crystal & system & functional & remark & energy barrier for a neighboring Ni atom to hop into the vacancy [eV] \\
\hline
vacant Ni site in amorphous Ni$_{60}$Nb$_{40}$ & mean over sites & RPBE on r2SCAN geometries & not checked against measurements; a learned potential made the glass; only 2 sites gave a value; sites were chosen for an easy hop of the host's atom & 0.23 \\